Simulation summary

Within rev-vdW-DF2, YAgAu2 [I4/mmm] (remark: doubtful: it includes the strain energy of another functional's geometry) is found to have a ΔEf of -0.64 eV per atom.
Within PBEsol, Ag2CdPbSe2Te2 [Fmm2] is found to have a ΔEf of -0.14 eV per atom.
Within PET-OMat-S (machine-learned potential), Mg3SSeTe [Imm2] is found to have a ΔEf of -1.15 eV per atom.
Within HSE06, Ti3Mo5 [C2] is found to have a ΔEf of -0.10 eV per atom.
Ag2CdGeSe2Te2 [Fmm2] was studied in r2SCAN, where its ΔEf equals -0.27 eV per atom.
AuPtRuV [Pmmm] was studied in r2SCAN (remark: doubtful), where its ΔEf equals -0.15 eV per atom.
AsAuSr2 [Fm-3m] was studied in SCAN (remark: doubtful: it includes the strain energy of another functional's geometry), where its ΔEf equals -1.14 eV per atom.
AuBaPSr [F-43m] was studied in r²SCAN+rVV10, where its ΔEf equals -1.04 eV per atom.